Calculated properties

crystal; system; method; remark; result
OH-terminated amorphous HfO2 (6.7 OH nm⁻²); C atom (bonded to 3 H and C) of intact adsorbed SiMe3(OEt), coverage 0.84 per nm²; r2SCAN ΔSCF on r2SCAN+rVV10 geometries; "its lab check passed, but had no case like this; one small patch, and a learned potential made the glass"; core-level C 1s binding energy (from the vacuum level of the adsorbate-free surface, calibrated to one measured line) 289.75 eV
clean (0001) surface of ruthenium; C atom (bonded to 3 H and C, and to Ru of the surface) of intact adsorbed acetylacetone (enol), coverage 0.99 per nm²; r2SCAN ΔSCF on r2SCAN+rVV10 geometries; its lab check passed, but had no case like this; core-level C 1s binding energy (from the Fermi level, calibrated to one measured line) 285.01 eV
clean TiN(100); "C atom (bonded to H, C and N; one of 2 alike) of intact adsorbed 1,3-dimethylimidazol-2-ylidene, coverage 0.86 per nm²"; RPBE ΔSCF on r2SCAN+rVV10 geometries; "its lab check passed, but had no case like this; the hole is probably overscreened in this small cell; a charge-transfer final state, so the main line may lie higher"; core-level C 1s binding energy (from the Fermi level, calibrated to one measured line) 286.49 eV
pristine α-Al2O3(0001); "C atom (bonded to 3 H and C; one of 2 alike) of intact adsorbed ZnEt2, coverage 0.73 per nm²"; HSE06 ΔSCF on r2SCAN+rVV10 geometries; "its lab check passed, but had no case like this; at best metastable, as a reacted form is lower"; core-level C 1s binding energy (from the vacuum level of the adsorbate-free surface, calibrated to one measured line) 290.19 eV
clean C54 TiSi2(001) surface; "C atom (bonded to O and W; C-O 1.15 Å, C-W 2.01 Å; one of 2 alike) of intact adsorbed W(CO)6, coverage 0.64 per nm²"; r2SCAN ΔSCF on r2SCAN+rVV10 geometries; "its lab check passed, but had no case like this; the thin slab distorts; the surface is metastable, as it has a lower form; at best metastable, as a reacted form is lower"; core-level C 1s binding energy (from the Fermi level, calibrated to one measured line) 285.89 eV
SiO2(101) (α-cristobalite, single SiOH: 4.9 nm⁻²); "C atom (in CH4GaO; bonded to 3 H and Ga) of the adsorbed product of the step O-GaMe2* + H2O → O-GaMe(OH)* + CH4 (earlier: GaMe3 binds at O-H and loses Me as CH4), coverage 0.61 per nm²"; PBEsol ΔSCF on r2SCAN+rVV10 geometries; "its lab check passed, but had no case like this; the product may have lower forms"; core-level C 1s binding energy (from the vacuum level of the adsorbate-free surface, calibrated to one measured line) 290.08 eV
Si(100)-(2×1), with one H on each dimer atom; "C atom (in CH3; bonded to 3 H, and to Si of the surface) of reacted ZnMe2 (split into CH3Zn (on Si) and CH3 (on Si)), coverage 0.85 per nm²"; PBEsol ΔSCF on r2SCAN+rVV10 geometries; "its lab check passed, but had no case like this; other products may be lower"; core-level C 1s binding energy (from the vacuum level of the adsorbate-free surface, calibrated to one measured line) 288.98 eV
β-Si3N4(0001) with 6.0 NH2 and 6.0 NH per nm²; "C atom (in C4H10AlO; bonded to 3 H and C; one of 2 alike) of the adsorbed product of the step N-H* + AlMe2(OiPr) → N-AlMe(OiPr)* + CH4, coverage 0.67 per nm²"; r2SCAN ΔSCF on r2SCAN+rVV10 geometries; "its lab check passed, but had no case like this; the product may have lower forms"; core-level C 1s binding energy (from the vacuum level of the adsorbate-free surface, calibrated to one measured line) 288.71 eV
bare CoSi2(111), ending in a Si-Co-Si trilayer; C atom (bonded to O and 2 C, and to Co of the surface) of intact adsorbed hexafluoroacetylacetone (enol), coverage 0.91 per nm²; PBEsol ΔSCF on r2SCAN+rVV10 geometries; its lab check passed, but had no case like this; core-level C 1s binding energy (from the Fermi level, calibrated to one measured line) 285.91 eV
clean (111) surface of rhodium; "C atom (bonded to 3 H and B, and to Rh of the surface; one of 3 alike) of intact adsorbed BMe3, coverage 1.01 per nm²"; r2SCAN ΔSCF on r2SCAN+rVV10 geometries; its lab check passed, but had no case like this; core-level C 1s binding energy (from the Fermi level, calibrated to one measured line) 283.60 eV
clean (111) surface of iridium; "C atom (in C4O4W; bonded to O and W; one of 4 alike) of the adsorbed product of the step W(CO)5* → W(CO)4* + CO* (earlier: W(CO)6 dissociates at its bond to CO), coverage 0.98 per nm²"; RPBE ΔSCF on r2SCAN+rVV10 geometries; "its lab check passed, but had no case like this; the product may have lower forms"; core-level C 1s binding energy (from the Fermi level, calibrated to one measured line) 285.24 eV
bare NiSi(010), in the setting Pnma, whose b is the shortest axis; "C atom (in C4F5; bonded to 2 F and C, and to Si of the surface) of reacted hexafluorobutadiene (split into C4F5 (on Ni and Si) and F (on Si)), coverage 0.89 per nm²"; RPBE ΔSCF on r2SCAN+rVV10 geometries; "its lab check passed, but had no case like this; the thin slab distorts; the surface is metastable, as it has a lower form; other products may be lower"; core-level C 1s binding energy (from the Fermi level, calibrated to one measured line) 287.56 eV
clean RuAl(110); "C atom (in C11H22HfN3; bonded to H and 2 C) of reacted HfCp(NMe2)3 (split into C11H22HfN3 (on Al and Ru) and H (on Ru)), coverage 1.00 per nm²"; RPBE ΔSCF on r2SCAN+rVV10 geometries; "its lab check passed, but had no case like this; other products may be lower"; core-level C 1s binding energy (from the Fermi level, calibrated to one measured line) 283.76 eV
clean (110) surface of molybdenum; "C atom (bonded to 2 H and 2 C; 4.2 Å above the adsorbate-free surface's top heavy atom) of intact adsorbed HexSH, coverage 0.89 per nm²"; r2SCAN ΔSCF on r2SCAN+rVV10 geometries; "its lab check passed, but had no case like this; at best metastable, as a reacted form is lower; the hole is probably overscreened in this small cell; a charge-transfer final state, so the main line may lie higher"; core-level C 1s binding energy (from the Fermi level, calibrated to one measured line) 285.64 eV
OH-terminated amorphous InGaZnO4 (6.9 OH nm⁻²); C atom (bonded to H, O and 2 C) of intact adsorbed iPrOH, coverage 0.86 per nm²; PBEsol ΔSCF on r2SCAN+rVV10 geometries; "its lab check passed, but had no case like this; one small patch, and a learned potential made the glass; the surface is metastable, as it has a lower form"; core-level C 1s binding energy (from the vacuum level of the adsorbate-free surface, calibrated to one measured line) 291.68 eV
clean AlN(10-10); "C atom (in C2H5S; bonded to 2 H, C and S) of reacted EtSH (split into C2H5S (on Al) and H (on N)), coverage 1.08 per nm²"; PBEsol ΔSCF on r2SCAN+rVV10 geometries; "its lab check passed, but had no case like this; other products may be lower"; core-level C 1s binding energy (from the vacuum level of the adsorbate-free surface, calibrated to one measured line) 289.87 eV
gaseous ethoxytrimethylsilane (SiMe3(OEt)); "C atom (bonded to 3 H and Si; one of 3 alike), isolated molecule"; HSE06 ΔSCF on r2SCAN+rVV10 geometries; -; "core-level C 1s binding energy (from the vacuum level, calibrated to one measured line) 289.81 eV; core-level C 1s binding-energy shift (relative to C bonded to 4 H in gaseous CH4) -1.03 eV"
clean (111) surface of copper; "C atom (in C4H13AlN; bonded to 3 H and C) of reacted AlH3(NEtMe2) (split into C4H13AlN (on Cu) and H (on Cu)), coverage 1.14 per nm²"; RPBE ΔSCF on r2SCAN+rVV10 geometries; "its lab check passed, but had no case like this; other products may be lower; the hole is probably overscreened in this small cell"; core-level C 1s binding energy (from the Fermi level, calibrated to one measured line) 285.45 eV